At the r²SCAN level, a (001) slab of chalcopyrite Ga2AsP (terminated by a half-occupied layer of Ga over AsP, from the bulk band edges) shows an electron affinity (EA) of 3.27 eV.
According to r2SCAN+U, a (110) slab of melilite-type Ba2CoGe2O7 (terminated by GeO over 2 O, from the bulk band edges) has an electron affinity (EA) of 2.79 eV.
At the HSE06 level, a (110) slab of brownmillerite Ba2In2O5 (terminated by a half-occupied layer of In over BaO, from the bulk band edges) shows an electron affinity (EA) of 2.17 eV.
According to HSE06, a (100) slab of BaPdF4 in #140 (terminated by 2 F over BaPd, from the bulk band edges) has an electron affinity (EA) of 3.48 eV.
According to r²SCAN, a (112) slab of K2Na(NH2)3 in #84 (terminated by 2 H (out of NH4) over a half-occupied layer of K, NH2 (out of NH4) and N, from the bulk band edges) has an electron affinity (EA) of 1.14 eV.
At the HSE06 level, a (101) slab of KMnF4·H2O in #15 (terminated by K over FH, from the bulk band edges) shows an electron affinity (EA) of 3.41 eV.
At the HSE06 level, a (100) slab of Rb5GeP3 in #62 (terminated by Rb over Rb and P, from the bulk band edges) shows an electron affinity (EA) of 1.24 eV.
According to HSE06, a (33-1) slab of Zn3TeS2 in #9 (terminated by Zn over Zn2TeS2, from the bulk band edges) has an electron affinity (EA) of 3.53 eV.
At the HSE06 level, a (01-12) slab of PbPtF6 in #166 (terminated by F over 2 F, from the bulk band edges) shows an electron affinity (EA) of 5.57 eV.
At the HSE06 level, a (110) slab of Ba2VO(PO4)2 in #15 (terminated by O over O and BaO, from the bulk band edges) shows an electron affinity (EA) of 2.21 eV.
According to HSE06, the (101) surface of BaLaCuS3 in Pnma (ending in S over S, from the bulk band edges) has an electron affinity (EA) of 3.71 eV.
According to r²SCAN, a (01-12) slab of YAB (YAl3(BO3)4) in #155 (terminated by O over AlBO (out of YAlB2O2), O and O, from the bulk band edges) has an electron affinity (EA) of 1.60 eV.
At the r2SCAN+rVV10 level, the (010) surface of BiTe2 in C2/m (ending in BiTe2 over BiTe2, from the bulk band edges) shows an electron affinity (EA) of 4.42 eV.
According to r²SCAN, a (110) slab of AgCu2PSe4 in #121 (terminated by Se over 2 Cu, from the bulk band edges) has an electron affinity (EA) of 5.15 eV.
According to HSE06, the (011) surface of Ca2Fe(PO4)2·4H2O in P-1 (ending in CaH over 2 O, from the bulk band edges) has an electron affinity (EA) of -0.50 eV.
According to r²SCAN, a (011) slab of Rb2Zn3S4 in #72 (terminated by ZnS over Rb, from the bulk band edges) has an electron affinity (EA) of 2.26 eV.
According to HSE06, the (310) surface of Mg3NiO4 in Pm-3m (ending in Mg2O2 over MgNiO2, from the bulk band edges) has an electron affinity (EA) of 0.73 eV.
According to HSE06, a (110) slab of LuYO3 in #5 (terminated by O over YO and Y2O, from the bulk band edges) has an electron affinity (EA) of 0.24 eV.
At the HSE06 level, a (112) slab of Ge5Si11 in #8 (terminated by Ge2Si6 over Ge3Si5, from the bulk band edges) shows an electron affinity (EA) of 4.21 eV.
At the HSE06 level, a (22-1) slab of M-LiTa3O8 (terminated by O over O, 2 O, O, O and LiTa3, from the bulk band edges) shows an electron affinity (EA) of 3.80 eV.
At the r²SCAN level, a (001) slab of brannerite-type MgV2O6 (terminated by O over V, from the bulk band edges) shows an electron affinity (EA) of 4.41 eV.
At the HSE06 level, a (102) slab of ZnBeSi2N4 in #82 (terminated by ZnBeSi2N3 over N, from the bulk band edges) shows an electron affinity (EA) of 2.40 eV.
According to r2SCAN+rVV10, a (01-18) slab of tellurantimony (Sb2Te3) (terminated by Te over Sb, from the bulk band edges) has an electron affinity (EA) of 4.29 eV.
According to HSE06, the (101) surface of Ba2CuWO6 in I4/mmm (ending in half a plane of Cu over BaO2, from the bulk band edges) has an electron affinity (EA) of 1.89 eV.